Compound & System & Theory & Remark & Bond length Mo-H [Å] & Shortest bond length Mo-Mo [Å] & Longest bond length Mo-Mo [Å] & Bond length Mo-C (to the adsorbate) [Å] \\
\hline
pristine molybdenum (110) substrate & surface Mo atom (bonded to H and 10 Mo, and to C of the adsorbate; level with the adsorbate-free surface's top heavy atom) beside the adsorbed product of the step ZnEt* → Zn* + Et* (earlier: ZnEt2 dissociates at its bond to Et), coverage 0.89 per nm² & r2SCAN+rVV10 & the product may have lower forms & 2.09 & 2.65 & 3.17 & 2.45 \\